{"compound": "interstitial F at the (103)[010] symmetric tilt grain boundary in C11b MoSi2", "system": "most stable interstitial segregation site, A = 0.99 nm² per solute atom", "method": "DFT-r2SCAN", "remark": "not checked against measurements", "E_segr vs interstitial solute in bulk MoSi2 (<0 = bound) [eV]": -1.45}